Calculated properties

amorphous InGaZnO4, Zn atom (bonded to 4 O; 2.93 Å from the defect) at an O vacancy (charge 0; the missing O was bonded to 2 In and 2 Ga; nearest metals In at 1.6 Å, Ga at 2.0 Å, Ga at 2.4 Å, In at 2.6 Å and Zn at 2.9 Å) | r2SCAN (remark: not checked against measurements; a learned potential made the glass; with the core hole its sign may differ) | initial-state Zn 1s binding-energy shift (relative to its element's mean in the defect-free film) 0.09 eV | initial-state Zn 1s binding-energy shift (relative to the same atom without the defect) 0.13 eV